Fe7Co2PtNi4 [P2/m], Cu(Co) defect, 1 in every 4 substituted; r²SCAN; energy of substitution: 0.26 eV
MgCdZn4O6 [P3], V(Zn) (q = 0) defect (site 2 of 2), 36-atom host supercell; TM; total magnetic moment per cell: 1.999 Bohr magnetons; maximum local spin moment: 0.274 Bohr magnetons
Ga2SnBi2 [I4/mmm], Ge(Sn) defect, 1 in every 5 substituted; GGA-PBEsol; DOS within ~0.4 eV of EF: 0.526 states/eV per atom
LaIrAuGa2(100) surface [P4/nmm], 6.4 Å thick; vdW-DF-C09 (remark: doubtful: it includes the strain energy of another functional's geometry); surface energy: 1.50 J/m²
TiPtS3Se [Cm]; r²SCAN+D3(BJ)-ATM; computed energy band gap: 0.59 eV
Mg3CdZn2S6 [Cm], Zn(Mg) (q = 0) defect (site 3 of 3), 36-site supercell, all Δμ = 0 relative to the elemental phases; MACE-MPA-0 (machine-learned potential); formation enthalpy: 1.22 eV
ordered Hf2Ga0.5Al0.5N [P-6m2]; vdW-DF2; DOS within ~0.4 eV of EF: 0.328 states/eV per atom
TaW2Mo [Imm2], neutral W-on-Mo antisite, 36-atom cell; GGA-PBEsol; DOS within ~0.4 eV of EF: 0.420 states/eV per atom